Simulation summary

Ir$_{6}$Cu$_{6}$Al$_{11}$Ga in Cm, no. 8 (dopants far apart) was studied in LDA, where its average DOS within approximately ±0.4 eV of the Fermi level equals 0.102 states/eV per atom.
Al at the Sn position (Al$_{Sn}$) in D019 Ti$_{3}$Sn (1 out of 6) was studied in LDA, where its average DOS within approximately ±0.4 eV of the Fermi level equals 1.218 states/eV per atom.
Within r2SCAN, a neutral K vacancy in K2RuF6 in P-3m1 (27-atom cell) (remark: doubtful: the cells may be in different spin or electronic states, so their differences needn't come from the stated change) is found to have an average DOS within approximately ±0.4 eV of the Fermi level of 0.210 states/eV per atom.
Ag at the Rh position (Ag$_{Rh}$) in YRuRh$_{2}$C in Cmmm, no. 65 (1 out of 12) was studied in r2SCAN, where its average DOS within approximately ±0.4 eV of the Fermi level equals 0.478 states/eV per atom.
Within HSE06, CaLaInSn in F-43m, no. 216 is found to have an average DOS within approximately ±0.4 eV of the Fermi level of 0.535 states/eV per atom.
Within HSE06, neutral W on the Pt site (W$_{Pt}$) in W$_{2}$CoPt in I4/mmm, no. 139 (periodic cell with 36 atoms) is found to have an average DOS within approximately ±0.4 eV of the Fermi level of 0.450 states/eV per atom.
Within r2SCAN, Ge at the C position (Ge$_{C}$) (next to 3 Ta and 3 Ti) in Ta$_{3}$Ti$_{2}$V$_{2}$C$_{7}$ in R-3m, no. 166 (4.76% Ge doping) is found to have an average DOS within approximately ±0.4 eV of the Fermi level of 0.349 states/eV per atom.
Within PBEsol, Sc$_{4}$Sn$_{2}$N in I4/mmm, no. 139 is found to have an average DOS within approximately ±0.4 eV of the Fermi level of 0.638 states/eV per atom.
Y$_{2}$ZrZn$_{3}$ in P-3m1, no. 164 was studied in r2SCAN+SOC, where its average DOS within approximately ±0.4 eV of the Fermi level equals 0.851 states/eV per atom.
Ti5Si3 in I4/mcm was studied in HSE06, where its average DOS within approximately ±0.4 eV of the Fermi level equals 0.752 states/eV per atom.
Mg at the In position (Mg$_{In}$) (site 2 of 3) in CoIn$_{6}$ in P4/mmm, no. 123 (1 out of 24) was studied in LDA, where its average DOS within approximately ±0.4 eV of the Fermi level equals 0.610 states/eV per atom.
Within HSEsol+SOC, Au at the Al position (Au$_{Al}$) in AlB$_{2}$ in P6/mmm, no. 191 (1 out of 24) is found to have an average DOS within approximately ±0.4 eV of the Fermi level of 0.117 states/eV per atom.